Calculated properties

With LDA, we obtain for the (110) surface plane of orthorhombic La4GeP2 (No. 63) (8.1 Å thick layer) (remark: doubtful: it includes the strain energy of another functional's geometry) a surface energy per unit area of 1.15 J/m².